crystal & case & method & remark & result \\
\hline
an isolated pair of neutral Cr and I atoms & lowest electronic state found, head-on collision, by centre-of-mass energy & scalar-relativistic CCSD(T) & not checked against measurements & minimum interatomic separation R$_{min}$ in a collision at 1 eV 1.927 Å; minimum interatomic separation R$_{min}$ in a collision at 3 eV 1.841 Å; minimum interatomic separation R$_{min}$ in a collision at 10 eV 1.660 Å; minimum interatomic separation R$_{min}$ in a collision at 30 eV 1.423 Å; minimum interatomic separation R$_{min}$ in a collision at 100 eV 1.134 Å; minimum interatomic separation R$_{min}$ in a collision at 300 eV 0.872 Å \\
pair of neutral Ni and Ta atoms in vacuum & lowest electronic state found, head-on collision, vs. center-of-mass energy & scalar-relativistic Hartree-Fock & not checked against measurements; lacks spin-orbit coupling, which matters here & minimum interatomic separation R$_{min}$ in a collision at 3 eV 1.999 Å; minimum interatomic separation R$_{min}$ in a collision at 10 eV 1.629 Å; minimum interatomic separation R$_{min}$ in a collision at 30 eV 1.322 Å; minimum interatomic separation R$_{min}$ in a collision at 100 eV 1.062 Å \\
an isolated pair of neutral Ru and Xe atoms & lowest electronic state found, head-on collision, by centre-of-mass energy & scalar-relativistic LDA & not checked against measurements & minimum interatomic separation R$_{min}$ in a collision at 1000 eV 0.715 Å; minimum interatomic separation R$_{min}$ in a collision at 3000 eV 0.516 Å \\
pair of neutral Sr and Ag atoms in vacuum & lowest electronic state found, head-on collision, vs. center-of-mass energy & scalar-relativistic CCSD(T) & not checked against measurements & minimum interatomic separation R$_{min}$ in a collision at 1000 eV 0.678 Å; minimum interatomic separation R$_{min}$ in a collision at 3000 eV 0.4778 Å \\
pair of neutral Zr and Te atoms in vacuum & lowest electronic state found, head-on collision, vs. center-of-mass energy & scalar-relativistic PBE0 & not checked against measurements & minimum interatomic separation R$_{min}$ in a collision at 1 eV 1.985 Å; minimum interatomic separation R$_{min}$ in a collision at 3 eV 1.920 Å; minimum interatomic separation R$_{min}$ in a collision at 10 eV 1.769 Å; minimum interatomic separation R$_{min}$ in a collision at 30 eV 1.543 Å; minimum interatomic separation R$_{min}$ in a collision at 100 eV 1.238 Å; minimum interatomic separation R$_{min}$ in a collision at 300 eV 0.957 Å \\
an isolated pair of neutral Zr and Ba atoms & lowest electronic state found, head-on collision, by centre-of-mass energy & scalar-relativistic PBE0 & not checked against measurements & minimum interatomic separation R$_{min}$ in a collision at 1 eV 2.184 Å; minimum interatomic separation R$_{min}$ in a collision at 3 eV 2.049 Å; minimum interatomic separation R$_{min}$ in a collision at 10 eV 1.820 Å; minimum interatomic separation R$_{min}$ in a collision at 30 eV 1.564 Å; minimum interatomic separation R$_{min}$ in a collision at 100 eV 1.261 Å; minimum interatomic separation R$_{min}$ in a collision at 300 eV 0.977 Å \\
an isolated pair of neutral Cu and Mo atoms & lowest electronic state found, head-on collision, by centre-of-mass energy & scalar-relativistic LDA & not checked against measurements & minimum interatomic separation R$_{min}$ in a collision at 1 eV 1.753 Å; minimum interatomic separation R$_{min}$ in a collision at 3 eV 1.664 Å; minimum interatomic separation R$_{min}$ in a collision at 10 eV 1.491 Å; minimum interatomic separation R$_{min}$ in a collision at 30 eV 1.280 Å; minimum interatomic separation R$_{min}$ in a collision at 100 eV 1.031 Å; minimum interatomic separation R$_{min}$ in a collision at 300 eV 0.810 Å \\
pair of neutral F and Cd atoms in vacuum & lowest electronic state found, head-on collision, vs. center-of-mass energy & scalar-relativistic Hartree-Fock & not checked against measurements & minimum interatomic separation R$_{min}$ in a collision at 1 eV 1.608 Å; minimum interatomic separation R$_{min}$ in a collision at 3 eV 1.526 Å; minimum interatomic separation R$_{min}$ in a collision at 10 eV 1.371 Å; minimum interatomic separation R$_{min}$ in a collision at 30 eV 1.176 Å; minimum interatomic separation R$_{min}$ in a collision at 100 eV 0.917 Å; minimum interatomic separation R$_{min}$ in a collision at 300 eV 0.688 Å \\
an isolated pair of neutral Se and Hg atoms & lowest electronic state found, head-on collision, by centre-of-mass energy & scalar-relativistic PBE0 & not checked against measurements & minimum interatomic separation R$_{min}$ in a collision at 1 eV 2.018 Å; minimum interatomic separation R$_{min}$ in a collision at 3 eV 1.879 Å; minimum interatomic separation R$_{min}$ in a collision at 10 eV 1.670 Å; minimum interatomic separation R$_{min}$ in a collision at 30 eV 1.441 Å; minimum interatomic separation R$_{min}$ in a collision at 100 eV 1.175 Å; minimum interatomic separation R$_{min}$ in a collision at 300 eV 0.941 Å \\
pair of neutral Ar and Ag atoms in vacuum & lowest electronic state found, head-on collision, vs. center-of-mass energy & scalar-relativistic Hartree-Fock & not checked against measurements & minimum interatomic separation R$_{min}$ in a collision at 1000 eV 0.578 Å; minimum interatomic separation R$_{min}$ in a collision at 3000 eV 0.3927 Å \\
an isolated pair of neutral Ga and Zr atoms & lowest electronic state found, head-on collision, by centre-of-mass energy & scalar-relativistic PBE0 & not checked against measurements & minimum interatomic separation R$_{min}$ in a collision at 1000 eV 0.611 Å; minimum interatomic separation R$_{min}$ in a collision at 3000 eV 0.4312 Å \\
pair of neutral V and Re atoms in vacuum & lowest electronic state found, head-on collision, vs. center-of-mass energy & scalar-relativistic LDA & not checked against measurements; lacks spin-orbit coupling, which matters here & minimum interatomic separation R$_{min}$ in a collision at 1 eV 1.457 Å; minimum interatomic separation R$_{min}$ in a collision at 3 eV 1.426 Å; minimum interatomic separation R$_{min}$ in a collision at 10 eV 1.348 Å; minimum interatomic separation R$_{min}$ in a collision at 30 eV 1.222 Å; minimum interatomic separation R$_{min}$ in a collision at 100 eV 1.030 Å \\
an isolated pair of neutral O and Cl atoms & lowest electronic state found, head-on collision, by centre-of-mass energy & scalar-relativistic PBE0 & not checked against measurements & minimum interatomic separation R$_{min}$ in a collision at 1000 eV 0.3363 Å; minimum interatomic separation R$_{min}$ in a collision at 3000 eV 0.2048 Å \\
an isolated pair of neutral H and Ba atoms & lowest electronic state found, head-on collision, by centre-of-mass energy & scalar-relativistic CCSD(T) & not checked against measurements & minimum interatomic separation R$_{min}$ in a collision at 3000 eV 0.115 Å \\
pair of neutral F and Nb atoms in vacuum & lowest electronic state found, head-on collision, vs. center-of-mass energy & scalar-relativistic LDA & not checked against measurements & minimum interatomic separation R$_{min}$ in a collision at 1 eV 1.340 Å; minimum interatomic separation R$_{min}$ in a collision at 3 eV 1.303 Å; minimum interatomic separation R$_{min}$ in a collision at 10 eV 1.210 Å; minimum interatomic separation R$_{min}$ in a collision at 30 eV 1.059 Å; minimum interatomic separation R$_{min}$ in a collision at 100 eV 0.847 Å; minimum interatomic separation R$_{min}$ in a collision at 300 eV 0.657 Å \\
pair of neutral Te and W atoms in vacuum & lowest electronic state found, head-on collision, vs. center-of-mass energy & scalar-relativistic r2SCAN & not checked against measurements; lacks spin-orbit coupling, which matters here & minimum interatomic separation R$_{min}$ in a collision at 1 eV 1.983 Å; minimum interatomic separation R$_{min}$ in a collision at 3 eV 1.910 Å; minimum interatomic separation R$_{min}$ in a collision at 10 eV 1.755 Å; minimum interatomic separation R$_{min}$ in a collision at 30 eV 1.548 Å; minimum interatomic separation R$_{min}$ in a collision at 100 eV 1.260 Å \\
an isolated pair of neutral F and Sr atoms & lowest electronic state found, head-on collision, by centre-of-mass energy & scalar-relativistic Hartree-Fock & not checked against measurements & minimum interatomic separation R$_{min}$ in a collision at 1000 eV 0.4444 Å; minimum interatomic separation R$_{min}$ in a collision at 3000 eV 0.2898 Å \\
an isolated pair of neutral S and Ba atoms & lowest electronic state found, head-on collision, by centre-of-mass energy & scalar-relativistic r2SCAN & not checked against measurements & minimum interatomic separation R$_{min}$ in a collision at 1000 eV 0.584 Å; minimum interatomic separation R$_{min}$ in a collision at 3000 eV 0.3942 Å \\
an isolated pair of neutral Ar and Cd atoms & lowest electronic state found, head-on collision, by centre-of-mass energy & scalar-relativistic Hartree-Fock & not checked against measurements & minimum interatomic separation R$_{min}$ in a collision at 1000 eV 0.584 Å; minimum interatomic separation R$_{min}$ in a collision at 3000 eV 0.3953 Å \\
pair of neutral V and Mn atoms in vacuum & lowest electronic state found, head-on collision, vs. center-of-mass energy & scalar-relativistic r2SCAN & not checked against measurements; r2SCAN's free V atom has a configuration that isn't the lowest in CCSD(T) & minimum interatomic separation R$_{min}$ in a collision at 1 eV 1.396 Å; minimum interatomic separation R$_{min}$ in a collision at 3 eV 1.332 Å; minimum interatomic separation R$_{min}$ in a collision at 10 eV 1.216 Å; minimum interatomic separation R$_{min}$ in a collision at 30 eV 1.069 Å; minimum interatomic separation R$_{min}$ in a collision at 100 eV 0.870 Å \\
pair of neutral La and Hg atoms in vacuum & lowest electronic state found, head-on collision, vs. center-of-mass energy & scalar-relativistic MP2 & not checked against measurements & minimum interatomic separation R$_{min}$ in a collision at 1000 eV 0.785 Å; minimum interatomic separation R$_{min}$ in a collision at 3000 eV 0.578 Å \\
pair of neutral Sb and Au atoms in vacuum & lowest electronic state found, head-on collision, vs. center-of-mass energy & scalar-relativistic r2SCAN & not checked against measurements & minimum interatomic separation R$_{min}$ in a collision at 1000 eV 0.766 Å; minimum interatomic separation R$_{min}$ in a collision at 3000 eV 0.564 Å \\
pair of neutral Zr and Sb atoms in vacuum & lowest electronic state found, head-on collision, vs. center-of-mass energy & scalar-relativistic Hartree-Fock & not checked against measurements & minimum interatomic separation R$_{min}$ in a collision at 1 eV 2.311 Å; minimum interatomic separation R$_{min}$ in a collision at 3 eV 2.125 Å; minimum interatomic separation R$_{min}$ in a collision at 10 eV 1.850 Å; minimum interatomic separation R$_{min}$ in a collision at 30 eV 1.567 Å; minimum interatomic separation R$_{min}$ in a collision at 100 eV 1.239 Å; minimum interatomic separation R$_{min}$ in a collision at 300 eV 0.955 Å \\
pair of neutral Cl and Kr atoms in vacuum & lowest electronic state found, head-on collision, vs. center-of-mass energy & scalar-relativistic CCSD(T) & not checked against measurements & minimum interatomic separation R$_{min}$ in a collision at 1 eV 2.305 Å; minimum interatomic separation R$_{min}$ in a collision at 3 eV 2.019 Å; minimum interatomic separation R$_{min}$ in a collision at 10 eV 1.684 Å; minimum interatomic separation R$_{min}$ in a collision at 30 eV 1.361 Å; minimum interatomic separation R$_{min}$ in a collision at 100 eV 1.057 Å; minimum interatomic separation R$_{min}$ in a collision at 300 eV 0.780 Å \\
an isolated pair of neutral Be and Rh atoms & lowest electronic state found, head-on collision, by centre-of-mass energy & scalar-relativistic PBE0 & not checked against measurements & minimum interatomic separation R$_{min}$ in a collision at 1 eV 1.422 Å; minimum interatomic separation R$_{min}$ in a collision at 3 eV 1.343 Å; minimum interatomic separation R$_{min}$ in a collision at 10 eV 1.180 Å; minimum interatomic separation R$_{min}$ in a collision at 30 eV 0.979 Å; minimum interatomic separation R$_{min}$ in a collision at 100 eV 0.751 Å; minimum interatomic separation R$_{min}$ in a collision at 300 eV 0.544 Å \\
isolated system of two neutral thallium atoms & lowest electronic state found, head-on collision, vs. center-of-mass energy & scalar-relativistic Hartree-Fock & not checked against measurements; lacks spin-orbit coupling, which matters here & minimum interatomic separation R$_{min}$ in a collision at 1 eV 2.390 Å; minimum interatomic separation R$_{min}$ in a collision at 3 eV 2.176 Å; minimum interatomic separation R$_{min}$ in a collision at 10 eV 1.899 Å; minimum interatomic separation R$_{min}$ in a collision at 30 eV 1.632 Å; minimum interatomic separation R$_{min}$ in a collision at 100 eV 1.344 Å \\
pair of neutral S and Sn atoms in vacuum & lowest electronic state found, head-on collision, vs. center-of-mass energy & scalar-relativistic PBE0 & not checked against measurements & minimum interatomic separation R$_{min}$ in a collision at 1000 eV 0.572 Å; minimum interatomic separation R$_{min}$ in a collision at 3000 eV 0.3861 Å \\
pair of neutral Cr and Bi atoms in vacuum & lowest electronic state found, head-on collision, vs. center-of-mass energy & scalar-relativistic CCSD(T) & not checked against measurements; lacks spin-orbit coupling, which matters here & minimum interatomic separation R$_{min}$ in a collision at 1 eV 2.051 Å; minimum interatomic separation R$_{min}$ in a collision at 3 eV 1.928 Å; minimum interatomic separation R$_{min}$ in a collision at 10 eV 1.715 Å; minimum interatomic separation R$_{min}$ in a collision at 30 eV 1.468 Å \\
pair of neutral P and Mo atoms in vacuum & lowest electronic state found, head-on collision, vs. center-of-mass energy & scalar-relativistic ωB97M-V & not checked against measurements & minimum interatomic separation R$_{min}$ in a collision at 1 eV 1.676 Å; minimum interatomic separation R$_{min}$ in a collision at 3 eV 1.613 Å; minimum interatomic separation R$_{min}$ in a collision at 10 eV 1.470 Å; minimum interatomic separation R$_{min}$ in a collision at 30 eV 1.273 Å; minimum interatomic separation R$_{min}$ in a collision at 100 eV 1.015 Å; minimum interatomic separation R$_{min}$ in a collision at 300 eV 0.773 Å \\
an isolated pair of neutral Ca and Mn atoms & lowest electronic state found, head-on collision, by centre-of-mass energy & scalar-relativistic Hartree-Fock & not checked against measurements & minimum interatomic separation R$_{min}$ in a collision at 1000 eV 0.4948 Å; minimum interatomic separation R$_{min}$ in a collision at 3000 eV 0.3306 Å \\
pair of neutral As and Au atoms in vacuum & lowest electronic state found, head-on collision, vs. center-of-mass energy & scalar-relativistic LDA & not checked against measurements & minimum interatomic separation R$_{min}$ in a collision at 1 eV 1.778 Å; minimum interatomic separation R$_{min}$ in a collision at 3 eV 1.714 Å; minimum interatomic separation R$_{min}$ in a collision at 10 eV 1.578 Å; minimum interatomic separation R$_{min}$ in a collision at 30 eV 1.392 Å; minimum interatomic separation R$_{min}$ in a collision at 100 eV 1.152 Å; minimum interatomic separation R$_{min}$ in a collision at 300 eV 0.924 Å \\
pair of neutral F and Mn atoms in vacuum & lowest electronic state found, head-on collision, vs. center-of-mass energy & scalar-relativistic ωB97M-V & not checked against measurements & minimum interatomic separation R$_{min}$ in a collision at 1 eV 1.338 Å; minimum interatomic separation R$_{min}$ in a collision at 3 eV 1.287 Å; minimum interatomic separation R$_{min}$ in a collision at 10 eV 1.173 Å; minimum interatomic separation R$_{min}$ in a collision at 30 eV 0.998 Å; minimum interatomic separation R$_{min}$ in a collision at 100 eV 0.755 Å; minimum interatomic separation R$_{min}$ in a collision at 300 eV 0.565 Å \\